Calculated properties

At the r2SCAN+rVV10 level, F-exchanged Ge(111):H (one H per top Ge atom) with 2.4 H per nm² converted to F (A = 1.25 nm² per surface cell) (remark: this method missed its lab check on level shifts) shows a vacuum-referenced VBM of the slab's upper half of -5.42 eV and a local LUMO energy in the slab's upper half (vacuum level as zero) of -4.66 eV.
According to TASK, S-decorated O vacancy near the interface of amorphous HfO2 on amorphous InGaZnO4 (depth in a-HfO2 = 5.7 Å, relative to interface 1) (remark: one site in one model; a metastable level in HSE06; the passivant doesn't stay bonded at the defect; includes a wider rearrangement of the stack; its depth differs with its charge; the same calculation in HSE06 missed its lab check) has a +5/+4 CTL referenced to the VBM of amorphous InGaZnO4 of 1.53 eV.
According to HISS, Mn on the Mg site (MnMg) in rock-salt MgO (spin-polarized, total moment 4 μB at charge state +1 and 5 μB at charge state 0) (remark: such values missed their lab check) has a FWHM at 0 K of the luminescence from electron capture by a centre of charge +1 of 0.91 eV and an emission FWHM at 0 K for hole capture in charge state 0 of 0.77 eV.
According to r2SCAN+rVV10, an O dangling bond (backed by three Hf) with added H near the interface of amorphous HfO2 on monolayer WS2 (1.9 Å into the amorphous HfO2 from interface 1) (remark: one site in one model; a lower structure may be missing; not checked against measurements) has a ΔE_b (positive if bound) vs. a free H atom, E_F = E_v of monolayer WS2 of 4.22 eV, an energy to remove the bound H as a free atom, with E_F at mid-gap in monolayer WS2 of 3.37 eV and an E_b relative to an isolated H atom (positive if bound), E_F at the conduction-band minimum of monolayer WS2 of 2.51 eV.
At the RPBE on rescaled r2SCAN geometries level, Cl at an interstitial site (Cl_i) in hexagonal NbB2 in P6/mmm (HCl/H2 atmosphere at 1 bar per gas, in the absence of compound formation) (remark: not checked against measurements; the real crystal is probably full of vacancies, unlike this ideal one; the small cell strains the interstitial, raising its energy) shows a log₁₀ solubility of Cl (Cl/host atomic ratio) at 100 °C of -170.3, a log₁₀ solubility of Cl (Cl/host atomic ratio) at 400 °C of -96.9 and a log₁₀ solubility of Cl (Cl/host atomic ratio) at 800 °C of -62.7.
At the rev-vdW-DF2 level, Ni(iPr-dad)2 adsorbed on Ni/Si-terminated NiSi(111) precovered with 3.9 I per nm² (1.54 nm² cell, iPr-dad: 1,4-diisopropyl-1,4-diazabutadiene) (remark: this method missed its lab check on clean surfaces; it binds differently on the clean surface) shows an E_ads − E_ads(clean surface), positive if weaker of 0.66 eV.
At the r2SCAN+rVV10 level, restructured a-Si3N4 bearing F and NH, with 5.2 HF nm⁻² adsorbed (A = 1.16 nm² per surface cell) (remark: a rebuilt layer, which a real surface needn't reach; from a provisional projection; one patch of a glass that a learned potential made) shows an average ICOHP of the F-Si bonds for added F coordinated to 1 Si of -8.33 eV and an ICOBI_avg (F–Si) for added F with 1 F–Si bonds of 0.61.
According to r2SCAN+rVV10, the ligand transfer F* + CH3OH → OCH3* + HF, which hands OCH3 to a top Zr atom (originally bonded to 6 F) on β-ZrF4(100) (1.54 nm² cell) has a length of the newly formed O-Zr bond in the product of 1.86 Å.
At the r2SCAN+rVV10//rev-vdW-DF2 level, AlHF on Al/Ru-terminated RuAl(110) (remark: the same calculation in rev-vdW-DF2 missed its lab check; the slab's lower magnetic state isn't used) shows a reaction energy for formation from Al(s) and HF(g) of -3.80 eV.
According to r2SCAN, a Zn atom (bonded to 4 O at 1.87 to 2.06 Å) in amorphous Ga-Zn oxide (Ga:Zn = 1:2) (defect-free, quenched sample 4) (remark: such values missed their lab check; a learned potential made the glass) has a ⁶⁷Zn quadrupolar coupling constant C_Q of -23.2 MHz and a η (EFG) of 0.80.
According to r2SCAN+rVV10, polar orthorhombic (Pca21) ZrO2 with Sr on 6.25% of the cation sites and compensating vacancies on 3.12% of the O sites ((001) film at +2% biaxial strain, one quasi-random Zr30Sr2O62 cell) has a mean bond length around Zr of 2.147 Å.
According to HSE06 ΔSCF on r2SCAN+rVV10 geometries, an F atom (in F5W; bonded to W, and to Zn of the surface) of the adsorbed product of the step WF6 → WF5* + F* on bare wurtzite ZnO(10-10) (coverage 0.75 per nm²) (remark: its lab check passed, but had no case like this; the product may have lower forms; less sure, as electrons probably drifted into a level that the hole pulls down) has a F 1s BE (vs. E_vac of the adsorbate-free surface, one-point calibration to experiment) of 691.29 eV.